{"compound": "amorphous In-Ga oxide (In:Ga = 1:1)", "system": "Ga atom (bonded to 4 O at 1.82 to 1.95 Å), defect-free, quenched sample 1", "method": "r2SCAN with semicore states", "remark": "such values missed their lab check; a learned potential made the glass", "quadrupole coupling C_Q of ⁷¹Ga [MHz]": -27.7}
{"compound": "underdense amorphous InGaZnO4 of density 5.24 g/cm³", "system": "Ga atom (bonded to 4 O; 3.91 Å from the defect) at an O vacancy holding two H (charge +2; as one H on metal and a hydroxyl; the missing O was bonded to 2 Ga and 2 Zn; nearest metals Ga at 1.8 Å, Ga at 1.9 Å, Zn at 2.6 Å, Zn at 3.4 Å and Zn at 3.6 Å)", "method": "r²SCAN", "remark": "such values missed their lab check; a learned potential made the glass; includes a lasting rearrangement of the glass", "quadrupole coupling C_Q of ⁷¹Ga [MHz]": 17.2, "field-gradient asymmetry η": 0.40}
{"compound": "a-InGaZnO (In:Ga:Zn = 2:1:2)", "system": "Ga atom (bonded to 4 O; 2.69 Å from the defect) at an O vacancy (charge +2; the missing O was bonded to 1 In, 1 Ga and 1 Zn; nearest metals Zn at 2.3 Å, Ga at 2.7 Å, In at 3.0 Å, In at 3.1 Å and Ga at 3.4 Å)", "method": "r²SCAN", "remark": "such values missed their lab check; a learned potential made the glass; the sign means little, as η is near 1", "quadrupole coupling C_Q of ⁷¹Ga [MHz]": -27.8, "field-gradient asymmetry η": 0.91}
{"compound": "amorphous GaZnO_x (Ga/Zn = 5/1)", "system": "Ga atom (bonded to 5 O; to 4 O without the defect; 2.30 Å from the defect) at interstitial H (charge -1; as a hydroxyl; nearest metals Ga at 2.3 Å, Ga at 2.4 Å, Ga at 2.4 Å, Ga at 2.9 Å and Ga at 3.0 Å)", "method": "HSE06 on r2SCAN geometries", "remark": "such values missed their lab check; a learned potential made the glass; metals trap two of the electrons, and in HSE06 such forms are almost never as stable as charge +1", "quadrupole coupling C_Q of ⁷¹Ga [MHz]": 12.8}